Simulation summary

Task: estimate the r2SCAN with half a core hole result for an O atom (of a hydroxyl; neighbours In at 2.12 Å (which has 6 O), In at 2.13 Å (6 O); H at 0.963 Å; 0.96 Å from the defect) at interstitial H (charge +1; as a hydroxyl; nearest metals In at 2.6 Å, In at 2.7 Å, Ga at 3.0 Å, Ga at 3.0 Å and Zn at 3.4 Å) in amorphous InGaZnO4 (1 eV broadening, energy scale calibrated to ZnO's measured peak) (remark: not checked against measurements; a learned potential made the glass).
Answer: O K-edge absorption cross section at the 1st of 3 peaks 0.91 Mb, oxygen K-edge photoabsorption cross section at peak 2 of 3 1.17 Mb and absolute height of the 3rd of 3 oxygen K-edge absorption peaks 0.77 Mb

Task: estimate the ωB97M-V//r2SCAN+rVV10 result for the etch step (*Ge)2(*GeF)SiF + HF(g) → (*Ge)2SiF2 + *GeHF (HF breaking the Si-Ge dimer bond) on Si0.5Ge0.5(100)-(2×1), with one F on each dimer atom (at a site where one Si atom starts bonded to F at 1.59, Ge at 2.38, Ge at 2.39, Ge at 2.46 Å, 1.22 nm² cell) (remark: not checked against measurements; one random arrangement of the alloy).
Answer: binding energy of the reactant on the surface before reaction (negative if bound) -0.43 eV and reaction energy with the separated reactants as the zero of energy -1.81 eV

Task: estimate the transition-state theory on ωB97M-V//r2SCAN+rVV10 result for the reaction [C5H7O2]* + MoO2Cl2 → Cl* + [C5H7O2]MoO2Cl* at a full inhibitor layer of acetylacetone (enol) (bound by Hacac + OH* → C5H7O2* + H2O; 0.7 per nm²) on model SiOCH: methylated a-SiO2, 2.8 Si-CH3 nm⁻², 1.4 OH nm⁻² (1.45 nm² slab cell, gas phase at 10 Pa) (remark: not checked against measurements; from a constrained structure, not a true saddle; one patch of a glass that a learned potential made; the product can fall back, so it assumes a further step that takes 1 s; the slab may have a lower form; with estimated vibrations).
Answer: log10 of net reaction events per site per second at 250 °C, disregarding competing reactions -22.7, log10 of net reaction events per site per second at 400 °C, disregarding competing reactions -20.7 and log10 of net reaction events per site per second at 550 °C, disregarding competing reactions -19.3

Task: estimate the HSE06 hybrid DFT result for a substitutional fluorine impurity (F_O) in amorphous In-Ga-Zn-O of composition In:Ga:Zn = 3:1:2 (O site with original O–In bond lengths of 2.10, 2.18, 2.21 and 2.27 Å, EF at the CBM, referenced to ½F2 and ½O2) (remark: a learned potential made the glass; not checked against measurements; one site in one model).
Answer: formation energy in charge state +1 -1.25 eV

Q: What does harmonic transition-state theory on optB88-vdW//rev-vdW-DF2 give for the reaction NO* → N* + O* on Al-terminated θ-CuAl2(001) (remark: the same calculation in rev-vdW-DF2 missed its lab check on barriers; the saddle has no imaginary mode on a rigid slab; the surface itself rearranges)?
A: The log10 k_fwd (s⁻¹) at 200 °C is 12.3, the log10 k_fwd (s⁻¹) at 300 °C is 12.4, the log10 k_fwd (s⁻¹) at 400 °C is 12.5 and the log10 of the reverse reaction rate per site in s⁻¹ at unit coverages and 300 °C is -20.2.

Q: What does r2SCAN+rVV10 give for tBuNH2 adsorbed on bare Ru(0001) (molecular adsorption, coverage 0.99 nm⁻²)?
A: The closest bonding distance of adsorbate N to surface Ru is 2.22 Å, the largest adsorption-induced change in C-N bond length is 0.028 Å, the largest change in C–C bond distance upon adsorption is -0.014 Å and the largest adsorption-induced change in C-H bond length is 0.011 Å.

Task: estimate the r2SCAN meta-GGA result for the H interstitial in zirconium disilicide (#63) (a further low-energy site, H surrounded by 1 Si and 2 Zr, offset 1.47 Å from the closest undisplaced Si position) (remark: not checked against measurements).
Answer: ΔE without ZPE vs. the lowest-energy r2SCAN site (H next to 2 Si and 2 Zr) 0.02 eV

Task: estimate the RPBE result for titanium mononitride (#225) ((110)[1-10] shear loading, all other σij = 0) (remark: past the first instability in r2SCAN).
Answer: Cauchy shear stress τ under 14% shear deformation 23.6 GPa, Cauchy shear stress τ under 17.5% shear deformation 25.3 GPa, Cauchy shear stress τ under 21% shear deformation 25.4 GPa and Cauchy shear stress τ under 24.5% shear deformation 24.5 GPa